Calculated properties

Crystal  Symmetry  System  Theory  Remark  Result
C13H9NSe  P212121  -  HSE06+D3(BJ)  without LO-TO splitting  top optical phonon 3236 cm⁻¹
Hg₂Cd₃Te₅  R3m  +2% equibiaxial strain in (11-20)  SOGGA  -  volume 34.7 Å³ per atom